First-principles data

crystal; case; functional; remark; isotropic ⁷³Ge hyperfine constant [MHz]; ⁷³Ge axial hyperfine parameter b (defined by A∥ = a + 2b) [MHz]
alpha-germanium; substitutional Co dopant (Co(Ge)), at the measured lattice, charge 0, spin 1/2, about C3v symmetry, nucleus: Ge with 4 Ge at 2.45 Å, 6.18 Å from the atom with the most spin, mean of 3 alike; r²SCAN on HSE06 geometries; "may be spin-contaminated; the isotropic part lacks core polarization"; -8.64; 0.30